Calculated properties

- MgTaIr2 [P4/mmm]: r2SCAN+rVV10 (remark: doubtful: it includes the strain energy of another functional's geometry) heat of formation -0.61 eV per atom
- Pt5Cu4 [I4/mmm, #139]: DFT-r2SCAN heat of formation -0.12 eV per atom
- ordered ZnSnSi0.5Ge0.5O5 [C2, #5]: DFT (LDA) (remark: doubtful: it includes the strain energy of another functional's geometry) heat of formation -2.09 eV per atom
- Co2Pt2Ni4SiGe3 [I4mm]: SOGGA (remark: doubtful: it includes the strain energy of another functional's geometry) heat of formation -0.40 eV per atom
- CdPbAsSb [I2_12_12_1, #24]: PET-MAD-S 1.6 (machine-learned potential) heat of formation -0.01 eV per atom
- Hf5In3 [P4/mmm, #123]: DFT-HSE06 (remark: doubtful: it includes the strain energy of another functional's geometry) heat of formation -0.22 eV per atom
- BaSrHfS4 [P21/m]: MACE-MPA-0+D3(BJ) (machine-learned potential) heat of formation -1.97 eV per atom
- LaAlPbGe [P3m1]: OFR2 (remark: doubtful: it includes the strain energy of another functional's geometry) heat of formation -0.39 eV per atom
- ordered ScTe0.5Se0.5 [R-3m, #166]: PET-OMAD-S (machine-learned potential) heat of formation -1.46 eV per atom
- MgTiZn [P4/nmm, #129]: DFT-HSE06 (remark: doubtful: it includes the strain energy of another functional's geometry) heat of formation -0.08 eV per atom
- Y5ZrSb6 [C2/m, #12]: r2SCAN-L (remark: doubtful: it includes the strain energy of another functional's geometry) heat of formation -1.21 eV per atom
- Ta2Nb2Ir5 [Immm, #71]: MACE-MPA-0 (machine-learned potential) heat of formation -0.53 eV per atom
- MgTiN2 [Pnma, #62]: DFT-PBEsol heat of formation -1.43 eV per atom
- Ru4Co3Ir5 [C2, #5]: TM (remark: doubtful: it includes the strain energy of another functional's geometry) heat of formation 0.04 eV per atom
- Mg3PdGa [Pmmn, #59]: DFT-r2SCAN heat of formation -0.39 eV per atom
- Ag2SnSe3 [Fdd2, #43]: DFT-r2SCAN (remark: doubtful: it includes the strain energy of another functional's geometry) heat of formation -0.28 eV per atom